| crystal | space group | theory | remark | result |
|---|---|---|---|---|
| zircon-structured ZrSiO$_4$(100) with a Re(0001) overlayer | - | r²SCAN+rVV10 with HSE06 band edges | - | Schottky barrier to the conduction band 2.15 eV |
| CaHCl(001)/ZnO(11$\bar{2}$0) interface | - | r²SCAN+rVV10 | - | interface separation energy 0.935 J/m^2; minimum atom–atom distance between film and substrate 2.35 Å; interfacial dipole 0.270 eV |
| Pm-3m NbIr3(110) on Cc Cu2GeSe3(010) | - | r²SCAN+rVV10 | this method failed a lab check: work of separation | interface separation energy 2.94 J/m^2 |
| BaCu$_2$O$_2$ | I4$_1$/amd | hybrid DFT (HSE06) | - | calculated energy gap 2.58 eV |
| Mn$_3$Co$_4$Al | Im$\bar{3}$m | DFT (r2SCAN) | - | magnetic moment 1.51 μB per atom |
| film of a-Sc$_{0.6}$Al$_{0.4}$O$_{1.5}$ on GaN | - | r²SCAN with hybrid band edges | a learned potential made the glass | band offset VBM(GaN) − VBM(Sc$_{0.6}$Al$_{0.4}$O$_{1.5}$) 1.12 eV |
| R-3m RbHoO2(10-11) on P-4m2 Si3Ge(210) [diamond structure (310)] | - | r²SCAN+rVV10 with HSE06 band edges | 4f levels left out | band offset VBM(RbHoO$_2$) − VBM(Si$_3$Ge) -3.53 eV; band offset CBM(RbHoO$_2$) − CBM(Si$_3$Ge) 0.707 eV |
| TcCoAl | I4mm | DFT (r2SCAN) | - | V/N 12.7 Å^3/atom |
| CaHBr(001)/Ge(110) interface, fit 2 | - | r²SCAN+rVV10 | - | interface separation energy 0.215 J/m^2; minimum atom–atom distance between film and substrate 3.63 Å; interfacial dipole -0.0660 eV |
| In(110)/KPrTe$_2$(0001), fit 3 | - | r²SCAN+rVV10 with HSE06 band edges | this method failed a lab check: a barrier's change between two metals on one substrate; 4f levels left out | Schottky barrier to the conduction band 0.596 eV; Schottky barrier to the valence band 1.01 eV |
| single-layer WSSe (S side down)/Ti(10$\bar{1}$0) interface | - | r²SCAN+rVV10 with HSE06 band edges | the sheet didn't stay whole; this method failed a lab check: a barrier's change between two contacts, against spectra | Schottky barrier to the conduction band 1.06 eV; Schottky barrier to the valence band 0.873 eV |
| TiMoP | P$\bar{6}$2m | DFT (r2SCAN) | - | V/N 14.3 Å^3/atom |
| rock salt-structured CaO(001) with an Ag(001) overlayer | - | r²SCAN+rVV10 | - | equilibrium interfacial distance d$_0$ 2.80 Å |
| Y$_2$O$_3$(110)/Ga$_2$AsP(112) [zincblende (110)] heterojunction | - | r²SCAN+rVV10 with HSE06 band edges | - | band offset VBM(Y$_2$O$_3$) − VBM(Ga$_2$AsP) -3.24 eV; band offset CBM(Y$_2$O$_3$) − CBM(Ga$_2$AsP) 0.682 eV |
| monolayer Bi2Se3 on In(101) | - | r²SCAN+rVV10 | - | work of adhesion W$_{adh}$ for rigid separation 0.474 J/m^2; monolayer–substrate separation 2.97 Å; contact work function 3.94 eV; ΔE$_{vac}$ on adding the sheet 0.611 eV |
| bilayer with GeSe on top of SnS | - | r²SCAN+rVV10 with HSE06 band edges | this method failed a lab check: barrier for holes | band offset VBM(SnS) − VBM(GeSe) -0.109 eV |